Simulation summary

rev-vdW-DF2 predicts that SiH3SiH on δ-Ni2Si(100), Ni-terminated, in the b < a < c axis setting has a shortest Si–Ni bond length between adsorbate and surface of 2.30 Å, a nearest-neighbour distance from adsorbate Si to surface Si of 2.65 Å, a shortest H–Ni bond length between adsorbate and surface of 1.55 Å, a longest silicon-hydrogen bond length in the adsorbate of 1.79 Å and a Si–Si bond length in the adsorbate of 2.57 Å.